{"formula": "ScMgAlO4", "sg": "No. 74", "xc": "DFT (LDA)", "E_form [eV per atom]": -3.50}